{"compound": "La2O4SeSi", "space_group": "Pbcm, no. 57", "method": "r2SCAN", "calculated band gap [eV]": 2.89}
{"compound": "Fe2O7Rb8", "space_group": "P2_1/c, no. 14", "system": "(010) face, outermost layer Rb, subsurface Rb, O, FeO2, Rb, Rb, O, Rb, Rb, FeO2, O, Rb, Rb, Rb, Rb, O, FeO2, Rb and Rb", "method": "r²SCAN+U", "surface energy [J/m2]": 0.33}